Computed values

PdCu2Al3 [P4/mmm, no. 123], (001) plane strained biaxially by -1.6%
functional: HSE12
calculated bandgap energy: 0.00 eV

Mg2MnSe3 [Imm2, no. 44], at 4 gigapascals
functional: HSE06
largest atomic spin magnetic moment: 4.436 Bohr magnetons